[NEVPT2] MgPdTeO6 [Pnc2]: d–d excitation energy to the ³T_2(F) state of nickel(II) = 1.16 eV, E(³T_1(F)) of Ni²⁺ = 1.96 eV, Ni²⁺ ³A_2 → ³T_1(P) transition energy = 3.54 eV
[NEVPT2] Mg3Ga2Te4O18 [P321]: d–d excitation energy to the ³T_2(F) state of nickel(II) = 0.82 eV, E(³T_1(F)) of Ni²⁺ = 1.41 eV, Ni²⁺ ³A_2 → ³T_1(P) transition energy = 3.08 eV
[NEVPT2] MgCd4O5 [I4/m]: d–d excitation energy to the ³T_2(F) state of nickel(II) = 0.93 eV, E(³T_1(F)) of Ni²⁺ = 1.62 eV, Ni²⁺ ³A_2 → ³T_1(P) transition energy = 3.23 eV
[NEVPT2] Ca4ZnO5 [R-3m]: d–d excitation energy to the ³T_2(F) state of nickel(II) = 0.93 eV, E(³T_1(F)) of Ni²⁺ = 1.58 eV, Ni²⁺ ³A_2 → ³T_1(P) transition energy = 3.21 eV